Formula	Symmetry	Method	Calculated electronic band gap [eV]
monoclinic RePd6Au2	C2/m	PBEsol+SOC	0.0